| formula | space group | case | theory | remark | formation energy [eV] |
|---|---|---|---|---|---|
| KBa4Sb3O | I4/mcm | neutral Sb vacancy, site 8h at 0.38 0.88 0, Sb-rich | r2SCAN+rVV10 | - | 2.42 |
| TiSn7O16 | Immm, #71 | neutral tin-site vacancy, Wyckoff 4i, x = 0, y = 0, z = 0.25, tin-rich growth | DFT-r2SCAN | - | 11.49 |
| KSi | P-43n | neutral K vacancy, site 8e at 0.17 0.17 0.17, K-rich | DFT-r2SCAN | - | 1.39 |
| Ba2LuTaO6 | Fm-3m | neutral O vacancy, O-rich | DFT-r2SCAN | - | 6.93 |
| ZrMoSi | Pnma, #62 | neutral molybdenum-site vacancy, Mo-rich | DFT-r2SCAN | - | 2.46 |
| Ba3TiS5 | I4/mcm | neutral S vacancy, site 4c at 0 0 0, S-rich | r2SCAN+rVV10 | - | 3.23 |
| Zr4AgC3 | P63/mmc, #194 | neutral carbon-site vacancy, Wyckoff position 2a at (0, 0, 0), C-rich limit | DFT-r2SCAN | - | 2.22 |
| Sr3Sc(BO3)3 | R-3, #148 | neutral strontium-site vacancy, Sr-rich | DFT-r2SCAN | - | 10.18 |
| β-GaS | P63/mmc, #194 | neutral sulfur-site vacancy, S-rich | r2SCAN+rVV10 | - | 3.22 |
| Hf2Au | I4/mmm, #139 | neutral gold-site vacancy, Au-rich | DFT-r2SCAN | - | 2.31 |
| UCoAl4 | P-62m | neutral Al vacancy, site 3f at 0.74 0 0, Al-rich | DFT-r2SCAN | - | 1.56 |
| Ba3Nb16O23 | Cmmm | neutral Nb vacancy, site 4h at 0.33 0 0.5, Nb-rich | DFT-r2SCAN | - | 2.12 |
| CaIrO3 | Pnma | neutral Ir vacancy, Ir-rich | DFT-r2SCAN | - | 1.62 |
| Ba5Ga5Sn | P-6m2, #187 | neutral gallium-site vacancy, Wyckoff site 3k, x = 0.81, y = 0.19, z = 0.5, gallium-rich growth | DFT-r2SCAN | - | 1.42 |
| MnSiO3 | C2/c, #15 | neutral manganese-site vacancy, Wyckoff 4e, x = 0, y = 0.74, z = 0.25, manganese-rich growth conditions | r2SCAN+U | - | 4.06 |
| ZrNi4In | F-43m, #216 | neutral nickel-site vacancy, Ni-rich | DFT-r2SCAN | - | 1.59 |
| LaNi2P2 | I4/mmm, #139 | neutral phosphorus-site vacancy, P-rich | DFT-r2SCAN | - | 2.52 |
| LaY3O6 | C2, #5 | neutral oxygen-site vacancy, 4c site (0.15, 0.63, 0.53), under O-rich conditions | DFT-r2SCAN | - | 6.84 |
| BaSc2Si3O10 | P21/m, #11 | neutral scandium-site vacancy, Sc-rich | DFT-r2SCAN | - | 15.04 |
| WO3 | P4/nmm, #129 | neutral oxygen-site vacancy, 2c site (0.25, 0.25, 0.51), under O-rich conditions | DFT-r2SCAN | Another defect let the crystal relax to a form that is 6 meV per atom lower, so the crystal is unstable at 0 K, and these numbers are for the undistorted form | 2.18 |
| A15 Cr3Si | - | neutral chromium-site vacancy, Cr-rich | DFT-r2SCAN | - | 1.91 |
| BaNiO3-type BaZrSe3 | - | neutral zirconium-site vacancy, Zr-rich | r2SCAN+rVV10 | Another defect let the crystal relax to a form that is 21 meV per atom lower, so the crystal is unstable at 0 K, and these numbers are for the undistorted form | 6.73 |
| ErCoC2 | Amm2, #38 | neutral cobalt-site vacancy, Co-rich | DFT-r2SCAN | - | 1.40 |
| inverse spinel NiAl2O4 | P4122, #91 | neutral nickel-site vacancy, Ni-rich | r2SCAN+U | - | 4.54 |